First-principles data

According to r²SCAN+rVV10, the reaction NH3(g) → NH2* + H* (dissociative adsorption) at two bonded surface atoms (bare Ge and bare Ge) on otherwise H-passivated Ge(110) surface (in-plane supercell area 1.36 nm²) (remark: not checked against measurements) has an energy of adsorption before reaction, with negative values for bound states of -1.20 eV and an E(product) − E(separated reactants) of -1.20 eV.
At the RPBE//r²SCAN+rVV10 level, the reaction O-H* + ZrCp(NMe2)3 → O-Zr(C5H5)(NMe2)2* + HNMe2 (first ligand exchange) on α-cristobalite SiO2(101) with single silanols (one OH per surface Si) at 4.9 per nm² (in-plane supercell area 1.63 nm²) (remark: not checked against measurements) shows an energy of adsorption before reaction, with negative values for bound states of 0.32 eV, an overall reaction energy, from separated reactants to separated products of -0.92 eV, a reaction energy ΔE, separated reactants → separated products, at the most favorable site found of -0.89 eV, a pre-desorption reaction energy, from separated reactants to adsorbed products of 0.74 eV and a ΔE_des of the gaseous product of -1.67 eV.
At the RPBE//r²SCAN+rVV10 level, the etch step (*Si)2SiF2 + HF(g) → (*Si)SiF3 + *SiH (HF breaking the Si-Si back bond; once the site has reacted with 1 HF) on Si(111) terminated with one H per outermost Si atom (1.15 nm² slab cell) (remark: not checked against measurements) shows an energy of adsorption before the reaction step (negative if bound) of -0.07 eV and an energy of the product relative to the separated reactants of -0.73 eV.
According to RPBE//r²SCAN+rVV10, the reaction BH3(g) → BH2* + H* (dissociative adsorption) at the two atoms of one dimer (bare Si and bare Si) on clean Si(001)-2×1, with one As atom in the nearest like top site that isn't bonded to the site (2.36 nm² cell) (remark: not checked against measurements) has an energy of adsorption before reaction, with negative values for bound states of -1.68 eV and an E(product) − E(separated reactants) of -1.67 eV.
According to ωB97M-V//r²SCAN+rVV10 with a CCSD(T) cluster correction, the reaction C2H4(g) → C2H4* (addition to dangling bonds; one C atom bonds to each site) at the two atoms of one dimer (bare Ge and bare Ge) on otherwise H-covered Si(001)-2×1 (2.36 nm² cell) (remark: not checked against measurements) has an energy of adsorption before reaction, with negative values for bound states of -0.63 eV and an E(product) − E(separated reactants) of -1.58 eV.
According to r²SCAN+rVV10, the ligand transfer F* + SiCl4 → Cl* + SiFCl3, which hands Cl to the added Al atom (originally bonded to 5 F; already with 2 Cl in place of as many F) on α-AlF3 (01-12) surface with one additional AlF3 unit on it (1.92 nm² slab cell) (remark: not checked against measurements) has an energy of adsorption before the reaction step (negative if bound) of -0.69 eV.
At the RPBE//r²SCAN+rVV10 level, the reaction O-TiCl3* + H2O → O-TiCl2(OH)* + HCl (co-reactant's ligand exchange; following O-H* + TiCl4 → O-TiCl3* + HCl; the grafted Ti is bonded to one O and one OH of the surface) on anatase TiO2(001) with a terminal hydroxyl coverage of 4.7 OH/nm² (in-plane supercell area 1.28 nm²) (remark: not checked against measurements) shows an energy of adsorption before reaction, with negative values for bound states of -0.30 eV.
According to rev-vdW-DF2//r²SCAN+rVV10, the reaction GeH4(g) → GeH3* + H* (dissociative adsorption) at the two atoms of one dimer (bare Si and bare Si) on clean Si(001)-2x1, one Ga in the nearest non-bonded like site of the top layer (in-plane supercell area 2.36 nm²) (remark: not checked against measurements) has an energy of adsorption before reaction, with negative values for bound states of -0.40 eV and an E(product) − E(separated reactants) of -2.18 eV.
According to RPBE//r²SCAN+rVV10, the reaction O-H* + MoO2Cl2 → O-MoO2Cl* + HCl (first ligand exchange) on 4H-SiC(0001), with one OH on each top Si atom (in-plane supercell area 0.98 nm²) (remark: not checked against measurements; on the hexagonally stacked one of this polytype's two terraces) has an energy of adsorption before reaction, with negative values for bound states of 0.28 eV, an overall reaction energy, from separated reactants to separated products of 0.72 eV, a reaction energy ΔE, separated reactants → separated products, at the most favorable site found of 0.57 eV, a pre-desorption reaction energy, from separated reactants to adsorbed products of 0.74 eV and a ΔE_des of the gaseous product of -0.02 eV.
According to r²SCAN+rVV10, the ligand transfer O* + NbF5 → O-NbF4* + F*, which hands F to a top Hf atom (originally bonded to 5 O) on amorphous HfO2 at zero adsorbate coverage (1.19 nm² slab cell) (remark: not checked against measurements; a ligand has nearly transferred in the adsorbed state; one patch of a glass that a learned potential made) has an energy of adsorption before the reaction step (negative if bound) of -3.59 eV.
At the HSE06-D3(BJ)//r²SCAN+rVV10 level, the reaction OH* + aniline → NHPh* + H2O (surface group's replacement) on hydroxylated wurtzite ZnO(0001), OH_br density = 5.6 nm⁻² (br = bridging) (in-plane supercell area 1.08 nm²) (remark: not checked against measurements; a more strongly bound state lies off this path; the polar slab has an unscreened field) shows an energy of adsorption before reaction, with negative values for bound states of -1.71 eV.
At the r²SCAN+rVV10 level, the etch step COF2(g) → COF (on 1 Ga and 1 O) + F (on 2 Zn) (COF2 breaking its C-F bond) on bare amorphous InGaZnO4 (1.16 nm² cell) (remark: not checked against measurements; one patch of a glass that a learned potential made; the path starts from an adduct) shows an energy change on adsorption of the intact reactant (negative if bound) of -1.48 eV.
According to RPBE//r²SCAN+rVV10, the etch step (*N)2(*NH)SiF + HF(g) → (*N)(*NH)SiF2 + *NH (HF breaking the Si-N back bond (to *N), with a neighbouring group of the surface as the proton's relay) on beta-Si3N4 (0001) surface bearing 6.0 NH2 and 6.0 NH per nm² (1.50 nm² slab cell) (remark: not checked against measurements) has an energy of adsorption before the reaction step (negative if bound) of -0.40 eV, an energy of the product relative to the separated reactants of 0.89 eV and an energy change of reaction from isolated reactants to product, best site found of 0.13 eV.
According to RPBE//r²SCAN+rVV10, the etch step *AlCl + HCl(g) → *AlCl-Cl + H (on 1 Cl) (HCl splitting its H-Cl bond) on alpha-Al2O3 (0001) after chlorination, with 5.1 singly coordinated Cl and 5.1 bridging OH per nm² (A_cell = 1.37 nm²) (remark: not checked against measurements) has an energy change on adsorption of the intact reactant (negative if bound) of 0.41 eV and an energy of the same dissociation (from the separated reactants to its lowest product found, which may be bonded otherwise than in the equation) of 0.60 eV.
At the RPBE//r²SCAN+rVV10 level, the reaction PH3(g) → PH2* + H* (dissociative adsorption; PH2 goes to the Ge atom and H to the Sn atom) at the two atoms of one dimer (bare Ge and bare Sn) on clean (001) surface of germanium with 2×1 periodicity (in-plane supercell area 2.56 nm²) (remark: not checked against measurements) shows an energy of adsorption before reaction, with negative values for bound states of -0.42 eV and an E(product) − E(separated reactants) of -0.46 eV.
At the RPBE//r²SCAN+rVV10 level, the reaction O-H* + HfCp(NMe2)3 → O-Hf(C5H5)(NMe2)2* + HNMe2 (first ligand exchange) on hydroxylated monoclinic ZrO2(001), with 7.5 bridging OH per nm² (1.07 nm² cell) (remark: not checked against measurements; a ligand has slipped in that state) shows an energy change on reactant adsorption (adsorbed minus separated) of 2.18 eV.
At the HSE06-D3(BJ)//r²SCAN+rVV10 level, the reaction SiH4(g) + H* → SiH3* + H2(g) (exchange with a surface group; the molecule's Si atom gives one of its own H atoms to the leaving group, and takes the surface's) at a surface Si atom on H-passivated Si(001)-(2×1) with one P atom immediately below the reaction site (in-plane supercell area 2.36 nm²) (remark: not checked against measurements; its electronic state is in doubt) shows an energy of adsorption before reaction, with negative values for bound states of -0.30 eV, an overall reaction energy, from separated reactants to separated products of -0.26 eV, a pre-desorption reaction energy, from separated reactants to adsorbed products of -0.30 eV and a ΔE_des of the gaseous product of 0.04 eV.
At the HSE06-D3(BJ)//r²SCAN+rVV10 level, the reaction O-H* + MoO2Cl2 → O-MoO2Cl* + HCl (first ligand exchange) on hydroxylated bixbyite In2O3(111) with 3.4 bridging OH/nm² (in-plane supercell area 1.78 nm²) (remark: not checked against measurements; a more strongly bound state lies off this path) shows an energy of adsorption before reaction, with negative values for bound states of -2.14 eV.
At the RPBE//r²SCAN+rVV10 level, the ligand transfer F* + SiCl4 → Cl* + SiFCl3, which hands Cl to a top La atom (originally bonded to 9 F; already with 2 Cl in place of as many F) on LaF3 (0001) (1.33 nm² slab cell) (remark: not checked against measurements) shows an energy of adsorption before the reaction step (negative if bound) of 0.40 eV.